Si3Ge2C [Cmc21, No. 36] by DFT-PBEsol => shear sound speed (polycrystalline) 4.392 km/s, Debye characteristic temperature from elastic data 565.1 K
YIn2GaAl3N7 [Cm, No. 8] by PET-MAD-S 1.6 (machine-learned potential) => shear sound speed (polycrystalline) 3.773 km/s, Debye characteristic temperature from elastic data 535.6 K
Co-Cu-Ni compound Co3CuNi4 [P2/m, No. 10] by EAM (force field) => shear sound speed (polycrystalline) 2.905 km/s, Debye characteristic temperature from elastic data 433.7 K
Zr2Ti2CuAg [P4mm] by hybrid DFT (HSE06) => shear sound speed (polycrystalline) 2.628 km/s, Debye characteristic temperature from elastic data 332.4 K
MgLi2SiSe3S [Cm, No. 8] by PET-OMat-S (machine-learned potential) => shear sound speed (polycrystalline) 2.398 km/s, Debye characteristic temperature from elastic data 280.5 K
cesium rubidium chromium selenide CsRb2Cr3Se6 [Cm, No. 8] by PET-OMat-S (machine-learned potential) => shear sound speed (polycrystalline) 2.196 km/s, Debye characteristic temperature from elastic data 245.6 K
Co-Pt-Pd-Ni compound Co4Pt3Pd2Ni [P4/mmm, No. 123] by DFT-PBEsol => shear sound speed (polycrystalline) 2.851 km/s, Debye characteristic temperature from elastic data 404.3 K
GaVO4 (gallium orthovanadate) [C2/m, No. 12] by DFT-PBEsol => shear sound speed (polycrystalline) 3.682 km/s, Debye characteristic temperature from elastic data 547.7 K